Calculations on KGaH2 (potassium gallium hydride) in Cmcm with r2SCAN yield an energy of formation of -0.30 eV per atom. With PBEsol+DMFT, we obtain for the (100) facet of beta-RbCrCl3 in C2/m (18.0 Å thick) (remark: not the ground state) a largest lasting moment of a d shell in the paramagnet of 3.945 μB and a largest instantaneous moment of a d shell of 3.997 μB. With PBEsol, we obtain for the Hf-Ti-Rh compound Hf2TiRh3 in P4/mmm an elastic constant C33 of 267.0 GPa, an elastic constant C44 of 53.19 GPa, a Poisson's ratio (Hill average) of 0.402, a longitudinal speed of sound in a polycrystal of 4.523 km/s, a transverse speed of sound in a polycrystal of 1.833 km/s and an elastic Debye temperature of 245.1 K. Calculations on the Ca-Mg compound Ca3Mg4 in P6_3/m with MACE-MPA-0 (machine-learned potential) yield a volume of 29.9 Å³ per atom.